Simulation summary

Formula & Space group & System & Theory & Calculated min. direct gap [eV] \\
\hline
C$_{6}$H$_{17}$SbN$_{2}$O$_{5}$ & P$\bar{1}$, #2 & fixed C$_{6}$H$_{17}$AsN$_{2}$O$_{5}$ cell & HSE06+D3 & 4.211 \\